HfAs2 [P4/nmm]
functional: r2SCAN meta-GGA
lowest q = 0 optical phonon frequency ν_opt (minus sign if imaginary): 61.40 1/cm

Be3ZnS2Se2 [#160], biaxial ε∥ = -1.5%, (0001) plane
functional: DFT (PBEsol)
lowest q = 0 optical phonon frequency ν_opt (minus sign if imaginary): 58.20 1/cm
mean high-frequency relative permittivity: 6.079
long-wavelength index of refraction (isotropic average): 2.466
signed birefringence (nε − nω): 0.038

Mg3SeTe2 [I-4m2]
functional: DFT-LDA
lowest q = 0 optical phonon frequency ν_opt (minus sign if imaginary): 45.99 1/cm

CsRbK2CdAs2 [#160]
functional: MACE-MPA-0 (machine-learned potential)
lowest q = 0 optical phonon frequency ν_opt (minus sign if imaginary): 28.77 1/cm